- ZrGeO4 (zirconium germanate) (Cmmm), (010) surface plane, slab thickness = 10.1 Å: HSE06@PBE electron affinity 5.77 eV
- ordered Cd0.5Hg0.5S0.5Te0.5 (R3m), (11-20) surface plane, slab thickness = 8.7 Å: GGA-PBEsol electron affinity 4.46 eV
- KMgSb (P63mc), (10-10) surface plane, slab thickness = 8.3 Å: PBE+D3(BJ) electron affinity 1.87 eV
- Al5P3As2 (Imm2), (100) surface, 7.9 Å film: r²SCAN electron affinity 4.17 eV
- pyrite-type PtSb2 (Pa-3), (001) surface, 13.1 Å film: GGA-PBE electron affinity 4.53 eV
- TaAsO (P21/c), (010) surface plane, slab thickness = 5.6 Å: r²SCAN electron affinity 4.56 eV
- ordered ZnS0.5Te0.5 (R3m), (11-20) surface plane, slab thickness = 8.1 Å: HSE06@PBE electron affinity 3.25 eV
- GeBi2Te4, neutral Te vacancy (3-fold site) in a sheet, 28-atom cell: GGA-PBE (remark: doubtful) electron affinity 4.18 eV
- A-type Y2O3 (P-3m1), (11-20) surface, 7.3 Å film: r²SCAN+D3(BJ)-ATM electron affinity 1.27 eV [measured: Y2O3 (Ia-3): electron affinity 1.84 eV]
- Mo3Se2S4, free-standing 2D crystal: HSE06 electron affinity 4.00 eV
- MgHfTiO5 (C2/m), (100) surface, 10.0 Å film: GGA-PBE electron affinity 4.79 eV
- ordered Sn0.5Si0.5O2 (Cmmm), (010) surface plane, slab thickness = 6.4 Å: GGA-PBEsol electron affinity 5.88 eV
- Ge3N4 (germanium(IV) nitride), slab model of the (0001) surface, thickness ~8 Å, Sb replacing the outermost N atoms: PBE0@PBE electron affinity 4.11 eV
- AgLiCl2 (R-3m), (10-10) surface plane, slab thickness = 6.4 Å: GGA-PBEsol electron affinity 4.63 eV
- anatase titania (I41/amd), (110) surface plane, slab thickness = 4.0 Å: GGA-PBE electron affinity 4.09 eV [measured: TiO2 (anatase, I41/amd): electron affinity 4.1 eV (conduction band minimum relative to vacuum)]
- RbInTe2, slab model of the (101) surface, approximately 8 Å thick: HSEsol electron affinity 3.08 eV